[r2SCAN+rVV10] Si(110), with one H on each top Si atom, (tert-butyl)phosphine adsorbed, 1.25 nm² cell: closest approach of the molecule's P to any surface Si atom = 3.79 Å